Computed values

compound & case & theory & remark & result \\
\hline
α-cristobalite SiO$_2$(101) with 4.9 Q³ silanols/nm² & Hf atom (in C4H13HfN2O; bonded to 2 N and O, and to 2 O of the surface) of the adsorbed product of the step O-Hf(C5H5)(NMe2)2* + H2O → O-Hf(NMe2)2(OH)* + CpH (earlier: HfCp(NMe2)3 binds at O-H and loses NMe2 as HNMe2), surface coverage 0.61 nm⁻² & PBEsol ΔSCF on r²SCAN+rVV10 geometries & not checked against measurements; the product may have lower forms; less sure for a transition metal in a compound & core-level Hf 4f7/2 binding-energy shift (relative to Hf bonded to 3 N and 5 C in gaseous HfCp(NMe2)3) 1.33 eV \\
reaction TiCpNCl* → TiCpN* + Cl* on N/Ti-terminated TiN(100) & - & rev-vdW-DF2 & this method missed its lab check & activation barrier from the adsorbed reactant 1.19 eV \\
the reaction CCHCHCC* → CHCHCC* + C* on Al/Ir-terminated IrAl(110) & - & RPBE//rev-vdW-DF2 & not checked against measurements & reaction energy (each species adsorbed separately) 1.12 eV \\
Si(111) with a single hydrogen atom chemisorbed on each first-layer silicon atom & etch step (*Si)Si(OH)3 + H2O(g) + NH3(g) → *SiH + NH3(g) + Si(OH)4(g) (H2O breaking the last Si-Si back bond, with NH3 as the proton's relay; once the site has reacted with 2 H2O), simulation cell of 1.15 nm² & HSE06-D3(BJ)//r²SCAN+rVV10 & not checked against measurements & co-adsorption energy of both molecules before reaction (negative if bound) -1.04 eV \\
interstitial H in amorphous InGaZnO4 (cooled at 270 K/ps) & - & HSE06 (relaxed in HSE06) & a learned potential made the glass; not checked against measurements; the RPA puts such levels lower in energy; some of its traps are shallow in r2SCAN, and may ionise in a larger cell & standard deviation over samples of the transition level (+1/-1, between each charge's most stable site) 0.24 eV \\
reactant-complex minimum on the gas-phase potential energy surface for the oxidative addition RhCl(CO) + NH$_3$ → RhH(NH$_2$)Cl(CO) & multiplicity = 3 & ωB97M-V//ωB97X-D3(BJ) & not checked against measurements & enthalpy at 298 K relative to the separated reactants -85.4 kJ/mol \\
dissociative electron ionisation of an isolated CF$_3$CH=CF$_2$ molecule into CF$_2$CHCF$_2$⁺, atomic fluorine and 2 outgoing electrons & parent molecule: 1,1,3,3,3-pentafluoropropene & CCSD(T)//ωB97X-D3(BJ) & - & thermochemical threshold energy at 0 K 12.55 eV \\
layered hexagonal (held flat) AlN with Er on 50% of the cation sites & stress-free, one quasi-random Al24Er24N48 cell & LDA & not checked against measurements & lattice constant a 3.594 Å; lattice constant c 4.574 Å \\
freestanding HfO$_2$ membrane with (112) faces and 8 cation layers, derived from the tetragonal P42/nmc polymorph & hkl in the 3.6 × 3.6 × 5.2 Å cell setting, 4 H$_2$O/36 Å² adsorbed on each face & LDA on r²SCAN+rVV10 geometries & not checked against measurements; it may have no barrier to the lower form; some molecules are loosely bound and turn easily; sensitive to the arrangement of H; only metastable & magnitude of the difference between its faces' vacuum levels 0.00 eV \\
amorphous mixed oxide of indium, gallium and zinc in the atomic proportions 5:1:6 & O atom (bonded to 2 In and 2 Zn; 3.57 Å from the defect) at interstitial H (charge -1; as H on metal; nearest metals Ga at 1.6 Å, Ga at 2.4 Å, Zn at 2.4 Å, Zn at 2.9 Å and In at 3.2 Å) & LAK on r²SCAN geometries & such values missed their lab check; a learned potential made the glass; usually not the lowest form at this charge & quadrupole coupling C_Q of ¹⁷O -2.85 MHz \\
electron-attachment-induced cleavage of vapor-phase CF$_2$I into neutral CFI and the atomic fluorine anion & - & r²SCAN-D4//ωB97X-D3(BJ) & not checked against measurements & thermochemical threshold energy at 0 K 1.07 eV \\
clean Cu(111) & SiH2I2 adsorbed on a full inhibitor layer of aniline (bound by aniline → C6H6N* + ½ H2; 5.4 per nm²), less one molecule per cell,, A = 1.48 nm² per cell & r²SCAN+rVV10 & - & shortest distance from the molecule's Si to an inhibitor's H 3.00 Å; height of the precursor's Si above the undisturbed layer's top heavy atom 2.3 Å; net Bader charge of the adsorbed molecule 0.00 e \\